Pd5GeSb (space group P4/mmm)
functional: DFT-r2SCAN
bandgap calculated with spin–orbit coupling (SOC): 0.00 eV